Te replacing one Se atom in an isolated Janus MoSSe monolayer of 2H type | r2SCAN+rVV10 (remark: not checked against measurements) | formation energy when neutral (from solid Te and solid Se): 0.85 eV
H-adatom-decorated Ru_Mo in isolated 1L 2H-MoS2 | rev-vdW-DF2 (remark: a lower bound, as the guest's own compounds aren't counted; not checked against measurements) | formation energy when neutral (Mo-rich, with Ru from hcp Ru and H from H2 gas): 3.23 eV | formation energy when neutral (S-rich, with Ru from hcp Ru and H from H2 gas): 0.55 eV
substitutional Ti at the W site in a freestanding 2H-WS2 monolayer under a compressive biaxial strain of 2% | r2SCAN+rVV10 (remark: not checked against measurements) | formation energy when neutral (from hcp Ti and bcc W): -0.22 eV
an adatom of Al on free-standing monolayer SnSe (puckered) | rev-vdW-DF2 (remark: a carrier spreads over the cell; its spin or shape changed in this method; not checked against measurements) | formation energy when neutral (from fcc Al): 1.50 eV
C on Se's site beside C on Se's site across the layer in free-standing monolayer 2H-WSe2 | rev-vdW-DF2 (remark: not checked against measurements) | formation energy when neutral (from graphite and solid Se): 5.72 eV
free-standing puckered GeSe ML with F at one Se site | rev-vdW-DF2 (remark: not checked against measurements) | formation energy when neutral (from F2 gas and solid Se): -1.25 eV
free-standing GaS monolayer with an N adatom | rev-vdW-DF2 (remark: the same atoms are lower as another defect; not checked against measurements) | formation energy when neutral (from N2 gas): 3.37 eV
h-BN (monolayer, freestanding) with Si_B and an adjacent H adatom | DFT-HSE06 (remark: depends on the cell's size; not checked against measurements) | formation energy when neutral (from diamond-structure Si, H2 gas and α-B): 1.29 eV